Computed values

Task: estimate the DFT-r2SCAN result for a (110)-oriented tetragonal Zn2PdCo surface (space group P4/mmm) (4.1-Å-thick slab).
Answer: total magnetic moment per atom 0.5 μ_B/atom

Task: estimate the r²SCAN+rVV10 result for monoclinic GaPt3Fe (space group C2/c).
Answer: total magnetic moment per atom 0.8 μ_B/atom

Q: What does PBEsol+U give for a (010)-oriented monoclinic Cu2USr2S5 surface (space group C2/m) (3.9-Å-thick slab)?
A: The total magnetic moment per atom is 0.2 μ_B/atom.

Task: estimate the DFT-r2SCAN result for MnFe4 (space group P-1).
Answer: total magnetic moment per atom 2.0 μ_B/atom

Q: What does DFT-r2SCAN give for tetragonal Ag2TbSi2 (space group I4/mmm)?
A: The total magnetic moment per atom is 1.2 μ_B/atom.

Task: estimate the r²SCAN+SOC result for the (010) surface of Fe5As (space group Cmmm) (5.9 Å film).
Answer: total magnetic moment per atom 2.2 μ_B/atom

Q: What does DFT-HSE06 give for monoclinic PdCoFe10 (space group C2/m)?
A: The total magnetic moment per atom is 2.6 μ_B/atom.

Q: What does PBEsol+SOC give for tetragonal Ga5Mn2Ti (space group I4/mmm)?
A: The total magnetic moment per atom is 0.6 μ_B/atom.

Task: estimate the DFT-HSE06 result for the (11-20) surface of NiAg2Cu4 (space group R3m) (6.6 Å film).
Answer: total magnetic moment per atom 0.1 μ_B/atom

Q: What does HSE12 give for a (110)-oriented tetragonal Al3Ni2Mn surface (space group P4/mmm) (7.9-Å-thick slab)?
A: The total magnetic moment per atom is 0.6 μ_B/atom.

Q: What does DFT-r2SCAN give for a (110)-oriented cubic FeCaBa2O6 surface (space group Fm-3m) (11.5-Å-thick slab)?
A: The total magnetic moment per atom is 0.4 μ_B/atom.

Q: What does r²SCAN+rVV10 give for tetragonal RuMnScSi2 (space group I-4m2)?
A: The total magnetic moment per atom is 0.6 μ_B/atom.

Task: estimate the HISS result for a (010)-oriented orthorhombic Ni3Fe2Mn surface (space group Amm2) (6.9-Å-thick slab).
Answer: total magnetic moment per atom 2.1 μ_B/atom

Q: What does vdW-DF2 give for a (100)-oriented monoclinic Ni5O8 surface (space group C2/m) (13.5-Å-thick slab) (remark: not the ground state)?
A: The total magnetic moment per atom is 0.3 μ_B/atom.

Q: What does DFT-r2SCAN give for a (110)-oriented tetragonal Sn4MnTe5 surface (space group I4) (20.7-Å-thick slab) (remark: not the ground state)?
A: The total magnetic moment per atom is 0.5 μ_B/atom.

Q: What does rVV10 give for the (110) surface of CrRh4 (space group I4/m) (12.6 Å film)?
A: The total magnetic moment per atom is 0.2 μ_B/atom.